Simulation summary

orthorhombic perovskite SrMoO3 (space group Imma) by HSE03 => volume 12.4 Å³ per atom